Calculated properties

PtSi3P2 (#1) | r2SCAN | r2SCAN-BTE phonon thermal conductivity at 300 K, maximised over all directions: 30.13 W m⁻¹ K⁻¹
molybdenum cobalt nitride (Mo3Co2N) (#213) | r2SCAN | hyperbolic window width ΔE: 0.00 eV | chroma: 2 | L* value: 83.3 | CIELAB a*: 0.00 | b* component in CIE L*a*b* color space: 2 | smallest principal value of ħω_p: 1.71 eV
P4ON6 (#58) | r2SCAN | magnetization M: 0.00 μ_B/atom
Sm3CuSiS7 (P63), (20-21) surface | r2SCAN+rVV10 | surface energy: 0.95 J/m²